With ωB97M-V/SMD//B3LYP-D4, we obtain for In–As bond scission in In(OH)$_{2}$(H$_{2}$O)-AsH$_{2}$, a molecular model of InAs, via acidic hydrolysis with H$_{3}$O⁺ in water (6 further explicit waters, etchant at 1 mol/L, hydrolysis) (remark: this method missed its lab check; the metal has fewer neighbors than in many solids, so may react far more easily than its film; the metal may hold too few waters; ωB97M-V's barriers on metals are below measured ones) an activation free energy at 25 °C (largest rise from the reactants or any earlier minimum) of 94.6 kJ/mol and a lg(k/s⁻¹) per bond from Eyring theory at 25 °C and c(etchant) = 1 mol/L of -3.8.
With RPBE//rev-vdW-DF2, we obtain for CH$_{3}$C* → CH$_{3}$* + C* on Ir(100) a transition-state energy relative to the adsorbed reactant of 1.51 eV.
Calculations on a Ga atom (bonded to 4 O; 3.67 Å from the defect) at an O vacancy (charge +2; the missing O was bonded to 2 Ga and 1 Zn; nearest metals Zn at 2.2 Å, Ga at 2.9 Å, Ga at 3.4 Å, Ga at 3.4 Å and Zn at 3.4 Å) in amorphous gallium-zinc oxide (2:1 Ga:Zn) with HSE06 on r2SCAN geometries (remark: such values missed their lab check; a learned potential made the glass; includes a lasting rearrangement of the glass; the sign means little, as η is near 1) yield a C_Q (e²qQ/h) of ⁷¹Ga of 16.8 MHz.
With DD-PBE0 on HSE06 geometries, we obtain for Ir at the Al position in α-Al$_{2}$O$_{3}$ (charge -3, spin 1/2, about C1 symmetry, nucleus: O with 3 Al at 1.78 to 1.88 Å, 2.55 Å from the atom with the most spin) (remark: this charge is never the stable one) an isotropic hyperfine interaction with the oxygen-17 nucleus of -15.7 MHz, an axial component of the ¹⁷O hyperfine tensor, (A∥ − A$_{iso}$)/2 of -3.14 MHz, an oxygen-17 quadrupole coupling constant (QCC) of 2.84 MHz and a Voronoi spin population of the atom of 0.023 electrons.
With ωB97M-V//r2SCAN+rVV10, we obtain for AsH$_{3}$ on amorphous HfO$_{2}$ with fluorine at 6.7 per nm² (coverage 0.84 per nm², intact) (remark: not checked against measurements; one small patch, and a learned potential made the glass; the surface is metastable, as it has a lower form; a bond of the surface opens) an E$_{ad}$ (negative values indicate attraction to the surface) of -0.69 eV.
Calculations on a free-standing (101) film of 8 cation layers cut from polar orthorhombic (Pca21) Hf0.5Zr0.5O2 (polar axis c, Hf and Zr in alternate planes, at -3% biaxial strain, bare) with r2SCAN+rVV10 (remark: not checked against measurements; it may have no barrier to the lower form; only metastable) yield an average bond length d$_{avg}$ of O coordinated to 2 metal atoms at the surface with negative polarization charge of 1.98 Å, an average Bader charge of O bonded to 2 cations at the negative polar face of -1.23 e, an average bond length d$_{avg}$ of O coordinated to 3 metal atoms at the surface with negative polarization charge of 2.10 Å and an average Bader charge of O bonded to 3 cations at the negative polar face of -1.30 e.
With rev-vdW-DF2, we obtain for TiI4 adsorbed on Al-terminated γ-TiAl(110) precovered with 6.6 C2H5 per nm² (1.37 nm² cell) (remark: the surface itself rearranges; the program warned about an electronic state; may include a further rebuilding of the surface) a net Bader charge of the adsorbate of -0.12 e, an adsorbate-induced work function change of 0.54 eV and a wavenumber of the stiffest harmonic adsorbate mode of 318 cm-1.
Calculations on the O atom (of those within 4 Å) whose 1s level changes most at an O vacancy (charge 0) in amorphous In-Ga oxide (In:Ga = 2:1) with r2SCAN with half a core hole (remark: such values missed their lab check; a learned potential made the glass; some sites may ionize in a larger cell; some sites aren't minima in HSE06; some sites include a lasting rearrangement of the glass) yield a mean O K-edge absorption onset over 29 sites (cross-section threshold 0.25 Mb, 1 eV broadening, calibrated to the measured ZnO peak) of 531.45 eV, an O K-edge XANES onset energy (minimum across 29 sites, 0.25 Mb cross-section criterion, 1 eV broadening, energy scale aligned with the measured ZnO peak) of 530.72 eV, a 29-site maximum of the O K-shell photoabsorption threshold E$_{th}$ (0.25 Mb crossing, 1 eV smearing, calibrated to the experimental ZnO peak position) of 532.81 eV, an O K-edge onset std. dev. (1σ, 29 sites) of 0.52 eV, a mean O K-edge leading-edge position at 0.25 Mb for the 4 sites with 2 In and 1 Ga in the first coordination shell (1 eV broadening, calibrated to the experimental ZnO peak position) of 531.06 eV and a mean O K-edge leading-edge position at 0.25 Mb for the 6 sites with 2 In and 2 Ga in the first coordination shell (1 eV broadening, calibrated to the experimental ZnO peak position) of 531.76 eV.
Calculations on H_i defect in amorphous In-Ga-Mg oxide, cation ratio In:Ga:Mg = 1:1:1 (154-atom sample no. 1) with DD-PBE0 (remark: a learned potential made the glass; not checked against measurements; corrected for the glass's own relaxation) yield a depth of the (+1/-1) level below the conduction band edge with each charge state at its most stable site and only the hydride counted at -1 of -0.20 eV and a trap depth below E$_{C}$ of the (+1/-1) level, with the energetically preferred site taken for each charge of 0.38 eV.
Calculations on an O atom (bonded to 3 Ga at 1.82 to 2.00 Å) (the lower in coupling of 2 such) in amorphous Ga$_{2}$O$_{3}$ (a-Ga$_{2}$O$_{3}$) (defect-free, quenched sample 7) with HSE06 on r2SCAN geometries (remark: such values missed their lab check; a learned potential made the glass) yield a ¹⁷O C_Q of 6.06 MHz.
With r2SCAN+rVV10, we obtain for initially bare Rh(111), after adsorbing 12.1 Cl per nm² (0.75 nm² cell) (remark: a rebuilt layer, which a real surface needn't reach; r2SCAN+rVV10's magnetism here may be an artefact; this method missed its lab check on level shifts) a work function of 7.11 eV and a work function change relative to the unmodified surface of 1.87 eV.
With PBEsol, we obtain for one Cu adatom at the A step of Re(0001), the step with a square microfacet an adatom energy at the step bottom relative to the terrace of -0.778 eV.
Calculations on a complex of Fe at the Ga position and Cd at the Ga position in wurtzite GaN in P6$_{3}$mc (charge -1, spin 5/2, about Cs symmetry, nucleus: Fe with 4 N at 1.90 to 1.99 Å, part of the defect and with the most spin) with PBEsol on HSE06 geometries (remark: transition-metal guests' couplings missed their lab check; the orbital term is left out, and may be large) yield an isotropic ⁵⁷Fe hyperfine coupling constant A$_{iso}$ of -11.1 MHz and a ⁵⁷Fe dipolar hyperfine parameter A$_{dip}$ (A∥ = A$_{iso}$ + 2A_dip) of -0.25 MHz.
Calculations on an In atom (bonded to 5 O at 2.03 to 2.28 Å) in a-InGaZnO$_{4}$ obtained at a quenching rate of 3 K ps⁻¹ (defect-free, quenched sample 6) with r²SCAN (remark: such values missed their lab check, which had only other elements; a learned potential made the glass) yield an indium-115 quadrupolar coupling C_Q of 59 MHz and an EFG asymmetry parameter η of 0.54.
Calculations on the gas-phase dissociation NbF4(OiPr)⁻ → NbF4 + OiPr⁻ with ωB97M-V//ωB97X-D3(BJ) (remark: not checked against measurements) yield an energy change on dissociation at 0 K of 3.80 eV.
With r²SCAN, we obtain for a Zn atom (bonded to 4 O; 2.09 Å from the defect) at an O vacancy holding one H (charge +1; as H on metal; the missing O was bonded to 5 Zn; nearest metals Zn at 1.9 Å, Zn at 2.0 Å, Zn at 2.1 Å, Zn at 2.4 Å and Zn at 2.5 Å) in amorphous indium-zinc oxide (1:2 In:Zn) (remark: such values missed their lab check; a learned potential made the glass) a ⁶⁷Zn quadrupole coupling C_Q (eQV_zz/h) of 22.8 MHz and an EFG asymmetry parameter η of 0.62.
With ωB97M-V/SMD//B3LYP-D4, we obtain for Si-N bond scission by aqueous HF in Si(NH$_{2}$)$_{2}$(OH)-NHSiH$_{3}$ (a model cluster for Si3N4) (1 further explicit water, etchant at 1 mol/L, associative path) (remark: this method missed its lab check; probably overstates the barrier, as another protonated group would leave first; ωB97M-V's Si-N barriers are far below those from measured etch rates) an activation free energy at 25 °C (largest rise from the reactants or any earlier minimum) of 76.8 kJ/mol, a lg(k/s⁻¹) per bond from Eyring theory at 25 °C and c(etchant) = 1 mol/L of -0.7 and a per-bond log_10(k$_{TST}$/L mol⁻¹ s⁻¹) at 25 °C in the dilute limit of 9.1.
Calculations on an O atom (bonded to 1 In, 1 Ga and 1 Zn; 3.83 Å from the defect) at an O vacancy holding two H (charge +2; as one H on metal and a hydroxyl; the missing O was bonded to 2 In and 1 Ga; nearest metals Ga at 1.7 Å, In at 2.3 Å, In at 2.9 Å, In at 3.3 Å and Zn at 3.4 Å) in amorphous multicomponent oxide with In, Ga and Zn cations in a mole ratio of 3:1:1 with HSE06 on r2SCAN geometries (remark: such values missed their lab check; a learned potential made the glass; includes a lasting rearrangement of the glass) yield a ¹⁷O C_Q of 5.47 MHz.
With ωB97X-D3(BJ), we obtain for the gas-phase reaction MoH2Cp2 + cyclo[NHSiH2NHSiH2] → MoH(cyclo[NSiH2NHSiH2])Cp2 + H2 (second reactant: a molecular model of a silazane ring of two Si; surface modeled: silicon nitride) (remark: a structure keeps a stray imaginary mode) an internuclear distance of the reacting H–N bond in the second reactant of 1.00 Å and a Mayer bond order of the reacting H-N bond in the second reactant of 0.96.
With r2SCAN on HSE06 geometries, we obtain for Ta at the Al position in wurtzite AlN (charge -1, spin 3/2, about Cs symmetry, nucleus: Al with 4 N at 1.85 to 1.91 Å, 3.34 Å from the atom with the most spin) (remark: sensitive to the k-mesh) an e²qQ/h of ²⁷Al of -3.69 MHz and a Voronoi spin population of the atom of 0.018 electrons.
Calculations on a P vacancy with added O near the interface of Al2O3 on In-terminated InP(001) (2.0 Å into the InP from interface 1, the upper cation-terminated (001) face of InP against Al2O3) with HISS (remark: one site in one model; includes a wider rearrangement of the stack; the same calculation in HSE06 missed its lab check) yield a thermodynamic charge-state transition energy (+1/-1) from the valence band top of InP of 1.28 eV.
Calculations on InSb (F-43m) with Si on 6.25% of the Sb sites (9.0×10²⁰ cm⁻³) (periodic array of neutral dopants, at the undoped r2SCAN+rVV10 lattice, no spin-orbit coupling) with TASK on r2SCAN geometries (remark: not checked against measurements) yield an Ω$_{cell}$ × rms hole–dopant matrix element M$_{kk}$′ for k and k′ 0.68 Å⁻¹ apart at 0.27 eV from the band edge of 37 eV Å³.
Calculations on N diffusion along the coincidence interface of Cu(111) with N-terminated wurtzite AlN(000-1) (matched at 13:9 surface cells, rotated by 13.9°, AlN strained by -2.2% and -2.2%) with RPBE (remark: the same calculation in r2SCAN missed its lab check; an idealized interface; the cell's two interfaces act on each other across the thin layer) yield a segregation energy relative to the most stable site in bulk Cu (negative = favourable) of -0.51 eV.
With optB88-vdW//rev-vdW-DF2, we obtain for SiHCl3 adsorbed on Si-terminated tetragonal MoSi2(112) precovered with 8.1 CO per nm² (1.24 nm² cell) (remark: the same calculation in rev-vdW-DF2 missed its lab check on clean surfaces; the surface itself rearranges; the layer rearranges into a lower form than its reference; an adsorbed state may be short-lived; the layer has a lower arrangement that the search missed; may include a further rebuilding of the surface) an adsorption energy, with more negative values meaning stronger binding of -0.54 eV and a change in adsorption energy relative to the clean surface (positive = weaker binding) of -0.04 eV.
Calculations on a C atom (bonded to 3 H and N; one of 6 alike) of intact adsorbed HfCp(NMe2)3 on bare β-Si3N4(0001) (coverage 0.67 per nm²) with HSE06 ΔSCF on r2SCAN+rVV10 geometries (remark: not checked against measurements; the surface is metastable, as it has a lower form; partly dissociated, with a bond stretched by over 18%; at best metastable, as a reacted form is lower) yield a C 1s binding energy shift vs. C bound to 3 H and N in HfCp(NMe2)3 vapor of 0.40 eV.
With RPBE, we obtain for H diffusion along the Σ19 (116)[1-10] symmetric tilt grain boundary in bcc Mo (remark: the same calculation in r2SCAN missed its lab check) a segregation energy relative to the most stable site in bulk Mo (negative = favourable) of -0.90 eV.
With DD-r2SCAN, we obtain for a N interstitial in bixbyite In$_{2}$O$_{3}$ in Ia-3 (net spin 1 μB at charge +4 and 0 μB at charge +3, in a metastable form at charge +3) (remark: the same atoms are lower as another defect; the carrier changes its orbital on the way; such barriers missed their lab check, and real ones can be far lower) a classical electron capture barrier at charge +4 from the configuration coordinate diagram of 0.11 eV and an E$_{b}$ (Marcus), electron capture, q = +4 of 0.12 eV.
Calculations on a near-interface V_Si at SiO$_{2}$/relaxed Si$_{0.25}$Ge$_{0.75}$(001) (8.0 Å into the Si0.25Ge0.75 from interface 1, at a site bonded to 3 Ge + 1 Si) with HSE06 (remark: one site in one model) yield a total spin magnetization in charge state -2 of 0.00 μB and a shortest Ge-Ge distance across the vacancy in charge state -2 of 3.13 Å.
Calculations on the reaction Al(CH3)2* → AlCH3* + CH3* (decomposition of an adsorbed fragment; the group's CH3 moves to a surface In atom that is bonded to its site, and its Al atom bonds to a surface As atom that is two bonds from its site) at two bonded surface atoms (In-CH3 and As-Al(CH3)2) on otherwise clean InAs(110) (1.57 nm² cell) with r2SCAN+rVV10 (remark: not checked against measurements; the surface rearranged as it relaxed) yield a reaction energy ΔE of 0.49 eV and an energy of reaction to the product, lowest-energy site found of 0.14 eV.
With r²SCAN, we obtain for zinc-doped germanium (Fd-3m) with a substitutional dopant concentration of 6.8×10²⁰ cm⁻³ (1.56 at.%) (periodic array of neutral dopants, at the undoped r2SCAN lattice, no spin-orbit coupling, conduction band edge taken at L) (remark: not checked against measurements; the Fermi level is uncertain) an E$_{V}$ − E$_{F}$ of 0.455 eV and a depth of E$_{F}$ below the CB edge of 0.793 eV.
With r2SCAN+rVV10, we obtain for the etch step (*Ge)(*GeF)GeF2 + HCl(g) → (*Ge)GeClF2 + *GeHF (HCl breaking the Ge-Ge chain bond; once the site has reacted with 1 F2) on Ge(110), with one F on each top Ge atom (1.36 nm² cell) a length of the newly formed Ge–Cl bond in the product of 2.11 Å and a length of the newly formed Ge–H bond in the product of 1.51 Å.
Calculations on the band of the symmetric N-C stretch of CH3 bonded to N (one mode per cell) at the reacting site after the step SiMe3(NMe2) → SiMe3* + NMe2* on Ru(0001) with 0.25 ML of O in hcp hollows, (2×2) (1.0 nm² cell) with rev-vdW-DF2 (remark: not checked against measurements; the product may have lower forms) yield an integrated IR absorption intensity per cell, polarised along the surface normal of 6.6 km/mol.